nadorite (PbSbO2Cl)
functional: HSE06
shear modulus (Hill average): 25.14 GPa
Young's modulus (Hill average): 64.89 GPa
Poisson's ratio (Hill average): 0.291
longitudinal speed of sound in a polycrystal: 3.511 km/s
transverse speed of sound in a polycrystal: 1.907 km/s
elastic Debye temperature: 237.2 K

Ba8SnGe3P8 (space group P1)
functional: PET-MAD-S 1.6 (machine-learned potential)
shear modulus (Hill average): 22.11 GPa
Young's modulus (Hill average): 55.63 GPa
highest zone-centre vibration of the computed cell: 361.3 cm⁻¹
energy of mixing from Ba2GeP2 and Ba2SnP2 in the P21/c structure: 4.814 meV/atom
Poisson's ratio (Hill average): 0.258
longitudinal speed of sound in a polycrystal: 3.840 km/s

rhombohedral BaZn2Al (space group R3m)
functional: MACE-MPA-0 (machine-learned potential)
shear modulus (Hill average): 22.80 GPa
Young's modulus (Hill average): 57.61 GPa
elastic constant C11: 82.95 GPa
elastic constant C12: 27.65 GPa
elastic constant C13: 21.83 GPa
elastic constant C33: 61.53 GPa

rhombohedral HfV3C4 (space group R-3m)
functional: MACE-MPA-0 (machine-learned potential)
shear modulus (Hill average): 178.2 GPa
Young's modulus (Hill average): 448.6 GPa
elastic constant C11: 527.6 GPa
elastic constant C12: 173.9 GPa
elastic constant C13: 221.8 GPa
elastic constant C33: 502.5 GPa

monoclinic Pt3Au2Cu4 (space group C2/m)
functional: PET-OMat-S (machine-learned potential)
shear modulus (Hill average): 47.59 GPa
Young's modulus (Hill average): 130.7 GPa
Poisson's ratio (Hill average): 0.373
longitudinal speed of sound in a polycrystal: 3.875 km/s
transverse speed of sound in a polycrystal: 1.743 km/s
elastic Debye temperature: 239.8 K

rhombohedral Rb3Ag3As2 (space group R-3m)
functional: PBEsol
shear modulus (Hill average): 10.08 GPa
Young's modulus (Hill average): 26.52 GPa
elastic constant C11: 39.45 GPa
elastic constant C12: 12.43 GPa
elastic constant C13: 17.10 GPa
elastic constant C33: 45.29 GPa

tetragonal TiCu8 (space group I4/mmm)
functional: EAM (force field)
shear modulus (Hill average): 27.85 GPa
Young's modulus (Hill average): 75.29 GPa
elastic constant C11: 149.8 GPa
elastic constant C12: 33.17 GPa
elastic constant C13: 76.47 GPa
elastic constant C33: 93.18 GPa

monoclinic NbW2Cu2Al4 (space group C2/m)
functional: SevenNet-l3i5 (machine-learned potential)
shear modulus (Hill average): 54.52 GPa
Young's modulus (Hill average): 148.3 GPa
highest zone-centre vibration of the computed cell: 377.1 cm⁻¹
Poisson's ratio (Hill average): 0.360
longitudinal speed of sound in a polycrystal: 5.368 km/s
transverse speed of sound in a polycrystal: 2.512 km/s

InAl2As2Sb (space group Cm)
functional: PBEsol
remark: doubtful: it relaxed to a cell whose proportions differ from the given one's by over 8%
shear modulus (Hill average): 31.37 GPa
Young's modulus (Hill average): 80.17 GPa
Poisson's ratio (Hill average): 0.278
longitudinal speed of sound in a polycrystal: 4.704 km/s
transverse speed of sound in a polycrystal: 2.609 km/s
elastic Debye temperature: 290.4 K

orthorhombic ZrCoSi3 (space group Cmmm)
functional: SevenNet-0 (machine-learned potential)
shear modulus (Hill average): 40.57 GPa
Young's modulus (Hill average): 109.2 GPa
Poisson's ratio (Hill average): 0.345
longitudinal speed of sound in a polycrystal: 5.762 km/s
transverse speed of sound in a polycrystal: 2.800 km/s
elastic Debye temperature: 379.4 K

rhombohedral PtAuBi2 (space group R-3m)
functional: PET-OMAD-S (machine-learned potential)
remark: doubtful: it relaxed to a cell whose proportions differ from the given one's by over 8%
shear modulus (Hill average): 12.87 GPa
Young's modulus (Hill average): 36.53 GPa
elastic constant C11: 88.28 GPa
elastic constant C12: 58.55 GPa
elastic constant C13: 80.93 GPa
elastic constant C33: 105.4 GPa

Nb4RhPt3 (space group P4/mmm)
functional: PET-OMAD-S (machine-learned potential)
shear modulus (Hill average): 108.3 GPa
Young's modulus (Hill average): 279.3 GPa
elastic constant C11: 398.8 GPa
elastic constant C12: 88.94 GPa
elastic constant C13: 165.0 GPa
elastic constant C33: 360.0 GPa

trigonal RbK3Na2As2 (space group P3m1)
functional: PET-OMat-S (machine-learned potential)
shear modulus (Hill average): 8.66 GPa
Young's modulus (Hill average): 21.52 GPa
elastic constant C11: 30.31 GPa
elastic constant C12: 10.85 GPa
elastic constant C13: 7.92 GPa
elastic constant C33: 17.09 GPa

monoclinic La4Co2Si3Ge (space group Cm)
functional: PET-OMat-S (machine-learned potential)
shear modulus (Hill average): 31.06 GPa
Young's modulus (Hill average): 81.82 GPa
highest zone-centre vibration of the computed cell: 319.8 cm⁻¹
energy of mixing from La2CoGe2 and La2CoSi2 in the C2/m structure: 10.96 meV/atom
Poisson's ratio (Hill average): 0.317
longitudinal speed of sound in a polycrystal: 4.351 km/s

monoclinic Hg7Se2Te5 (space group Cm)
functional: PBEsol
shear modulus (Hill average): 12.94 GPa
Young's modulus (Hill average): 35.36 GPa
Poisson's ratio (Hill average): 0.366

trigonal Ni2CuAl2 (space group P3m1)
functional: SevenNet-l3i5 (machine-learned potential)
shear modulus (Hill average): 45.53 GPa
Young's modulus (Hill average): 123.5 GPa
elastic constant C11: 204.5 GPa
elastic constant C12: 126.6 GPa
elastic constant C13: 90.13 GPa
elastic constant C33: 268.7 GPa

triclinic GaSO3H (space group P-1)
functional: PBEsol
shear modulus (Hill average): 10.97 GPa
Young's modulus (Hill average): 26.83 GPa
highest zone-centre vibration of the computed cell: 2042 cm⁻¹
Poisson's ratio (Hill average): 0.224
longitudinal speed of sound in a polycrystal: 3.154 km/s
transverse speed of sound in a polycrystal: 1.882 km/s

triclinic Be2GeSiAsP3 (space group P1)
functional: MACE-MPA-0+D3(BJ) (machine-learned potential)
shear modulus (Hill average): 51.17 GPa
Young's modulus (Hill average): 130.4 GPa
highest zone-centre vibration of the computed cell: 582.5 cm⁻¹
energy of mixing from Be2GeSiP4 and Be2GeSiAs4 in the I-4 structure: 0.704 meV/atom
Poisson's ratio (Hill average): 0.275
longitudinal speed of sound in a polycrystal: 6.892 km/s

zircon-type YbAsO4
functional: r2SCAN
shear modulus (Hill average): 71.09 GPa
Young's modulus (Hill average): 185.5 GPa
elastic constant C11: 280.5 GPa
elastic constant C12: 52.06 GPa
elastic constant C13: 107.3 GPa
elastic constant C33: 359.6 GPa

monoclinic La3Y5Ge3Se5 (space group Cm)
functional: PET-OMat-S (machine-learned potential)
shear modulus (Hill average): 37.17 GPa
Young's modulus (Hill average): 93.35 GPa
highest zone-centre vibration of the computed cell: 195.1 cm⁻¹
energy of mixing from La8Ge3Se5 and Y8Ge3Se5 in the R-3m structure: 33.81 meV/atom
Poisson's ratio (Hill average): 0.256
longitudinal speed of sound in a polycrystal: 4.448 km/s

K2LaBiSe4 (space group P2/m)
functional: r2SCAN
shear modulus (Hill average): 21.25 GPa
Young's modulus (Hill average): 53.14 GPa
Poisson's ratio (Hill average): 0.250
longitudinal speed of sound in a polycrystal: 3.613 km/s
transverse speed of sound in a polycrystal: 2.085 km/s
elastic Debye temperature: 218.2 K

rhombohedral Co3Cu2 (space group R-3m)
functional: MEAM (force field)
shear modulus (Hill average): 68.93 GPa
Young's modulus (Hill average): 185.0 GPa
elastic constant C11: 305.0 GPa
elastic constant C12: 146.9 GPa
elastic constant C13: 141.3 GPa
elastic constant C33: 285.2 GPa

Co3NiCu10 (space group C2)
functional: EAM (force field)
shear modulus (Hill average): 57.89 GPa
Young's modulus (Hill average): 151.0 GPa
highest zone-centre vibration of the computed cell: 292.9 cm⁻¹
energy of mixing from Co2Cu5 and Ni2Cu5 in the Immm structure: 0.078 meV/atom
Poisson's ratio (Hill average): 0.304
longitudinal speed of sound in a polycrystal: 4.810 km/s

rhombohedral CsLaTe2 (space group R-3m)
functional: PET-OMat-S+D3(BJ) (machine-learned potential)
shear modulus (Hill average): 14.13 GPa
Young's modulus (Hill average): 35.95 GPa
elastic constant C11: 44.77 GPa
elastic constant C12: 13.33 GPa
elastic constant C13: 19.11 GPa
elastic constant C33: 43.76 GPa

orthorhombic BeZn7Te8 (space group Amm2)
functional: PBEsol
shear modulus (Hill average): 25.65 GPa
Young's modulus (Hill average): 65.98 GPa
Poisson's ratio (Hill average): 0.286

monoclinic Hf4O2N3 (space group Cm)
functional: MACE-MPA-0 (machine-learned potential)
shear modulus (Hill average): 89.50 GPa
Young's modulus (Hill average): 226.8 GPa
highest zone-centre vibration of the computed cell: 479.6 cm⁻¹
energy of mixing from Hf4O5 and Hf4N5 in the I4/m structure: -81.33 meV/atom
Poisson's ratio (Hill average): 0.267
longitudinal speed of sound in a polycrystal: 4.936 km/s

In6GaP3Sb4 (space group Cm)
functional: PET-MAD-S 1.6+D3(BJ) (machine-learned potential)
shear modulus (Hill average): 25.19 GPa
Young's modulus (Hill average): 65.06 GPa
highest zone-centre vibration of the computed cell: 321.7 cm⁻¹
Poisson's ratio (Hill average): 0.292
Vickers hardness (empirical estimate): 3.803 GPa
longitudinal speed of sound in a polycrystal: 3.969 km/s

hexagonal Ru9Ir (space group P-6m2)
functional: PBEsol
shear modulus (Hill average): 211.8 GPa
Young's modulus (Hill average): 529.5 GPa
elastic constant C11: 632.8 GPa
elastic constant C12: 207.0 GPa
elastic constant C13: 196.7 GPa
elastic constant C33: 708.2 GPa

orthorhombic FeCo4Pt5 (space group Pmmm)
functional: EAM (force field)
shear modulus (Hill average): 64.58 GPa
Young's modulus (Hill average): 177.3 GPa
Poisson's ratio (Hill average): 0.372
longitudinal speed of sound in a polycrystal: 4.407 km/s
transverse speed of sound in a polycrystal: 1.988 km/s
elastic Debye temperature: 284.8 K

tetragonal Ti3Co2 (space group P4/mmm)
functional: PET-OMat-S (machine-learned potential)
shear modulus (Hill average): 55.32 GPa
Young's modulus (Hill average): 146.9 GPa
elastic constant C11: 211.3 GPa
elastic constant C12: 110.2 GPa
elastic constant C13: 109.5 GPa
elastic constant C33: 197.7 GPa

cubic Ca8ZnCd3Si4 (space group Pm-3m)
functional: PET-OMat-S (machine-learned potential)
shear modulus (Hill average): 25.89 GPa
Young's modulus (Hill average): 63.21 GPa
highest zone-centre vibration of the computed cell: 211.2 cm⁻¹
energy of mixing from Ca2ZnSi and Ca2CdSi in the Fm-3m structure: 0.583 meV/atom
Poisson's ratio (Hill average): 0.221
longitudinal speed of sound in a polycrystal: 4.572 km/s

W3Mo2S6Se4 (space group Cm)
functional: PET-OMat-S+D3(BJ) (machine-learned potential)
shear modulus (Hill average): 35.38 GPa
Young's modulus (Hill average): 87.52 GPa
Poisson's ratio (Hill average): 0.237